[PET-OMat-S (machine-learned potential)] ordered InP0.5As0.5 in No. 160, +3% biaxial strain parallel to (0001), zero out-of-plane strain: strain-induced change in total energy = 18.73 meV atom⁻¹, avg. in-plane stress (+ = tension) = 3.334 GPa
[DFT-r2SCAN] AlFeLa2O6 in No. 87, (001)-plane biaxial strain: -1.5% (remark: not the ground state; doubtful: two programs disagree under PBEsol): strain-induced change in total energy = 5.477 meV atom⁻¹
[DFT-PBEsol] MgBiO3 in R-3, +2% biaxial strain in the (10-10) plane: strain-induced change in total energy = 7.473 meV atom⁻¹, avg. in-plane stress (+ = tension) = 4.352 GPa
[GFN1-xTB (tight binding)] GeSi5 in No. 44, +3% strain applied along the [001] axis: strain-induced change in total energy = 5.491 meV atom⁻¹, uniaxial tensile stress (negative in compression) = 2.679 GPa
[DFT-r2SCAN] ordered Hf0.5Zr0.5O2 in No. 31, +1.5% strain applied along the [100] axis: strain-induced change in total energy = 1.860 meV atom⁻¹, uniaxial tensile stress (negative in compression) = 3.930 GPa
[Stillinger-Weber (force field)] ordered CdSe0.5Te0.5 in No. 115, -2.25% [001] uniaxial strain, lateral dimensions fixed: strain-induced change in total energy = 3.640 meV atom⁻¹, uniaxial tensile stress (negative in compression) = -1.713 GPa
[DFT-r2SCAN] AlHPRb in No. 186, +3% biaxial strain parallel to (0001), zero out-of-plane strain: strain-induced change in total energy = 14.42 meV atom⁻¹, avg. in-plane stress (+ = tension) = 3.309 GPa
[DFT-PBEsol] AlBN2 in No. 31, (001)-plane biaxial strain: -1%: strain-induced change in total energy = 3.163 meV atom⁻¹, avg. in-plane stress (+ = tension) = -6.223 GPa
[MACE-MPA-0 (machine-learned potential)] B2NP in No. 156, (11-20)-plane biaxial strain: +1.5%: strain-induced change in total energy = 5.323 meV atom⁻¹, avg. in-plane stress (+ = tension) = 6.326 GPa
[SevenNet-0+D3(BJ) (machine-learned potential)] AgGaMg2Se4 in No. 121, [100], [001] shear strain component = +1.12%: strain-induced change in total energy = 0.201 meV atom⁻¹, shear component of the stress tensor = 0.226 GPa
[PET-OMAD-S (machine-learned potential)] BaPdCuGa in R3m, -1.5% biaxial strain in the (0001) plane: strain-induced change in total energy = 4.288 meV atom⁻¹, avg. in-plane stress (+ = tension) = -1.977 GPa
[PET-OMat-S (machine-learned potential)] scandium(III) selenide in No. 71, +0.5% strain applied along the [010] axis: strain-induced change in total energy = 0.246 meV atom⁻¹, uniaxial tensile stress (negative in compression) = 0.631 GPa
[rVV10] Ga3Se2Te in No. 8, (001)-plane biaxial strain: +0.5%: strain-induced change in total energy = 0.267 meV atom⁻¹, avg. in-plane stress (+ = tension) = 0.305 GPa
[r²SCAN+D3(BJ)] BiOS2Sb in No. 129, (001)-plane biaxial strain: +1.5%: strain-induced change in total energy = 5.774 meV atom⁻¹, avg. in-plane stress (+ = tension) = 2.897 GPa
[BEEF-vdW] ordered MgS0.2Se0.8 in No. 139, (001)-plane biaxial strain: +0.75%: strain-induced change in total energy = 0.894 meV atom⁻¹, avg. in-plane stress (+ = tension) = 0.931 GPa
[PET-MAD-S 1.6 (machine-learned potential)] LiCu3TiTe4 in P-43m, +1.5% biaxial strain in the (111) plane: strain-induced change in total energy = 1.977 meV atom⁻¹, avg. in-plane stress (+ = tension) = 0.877 GPa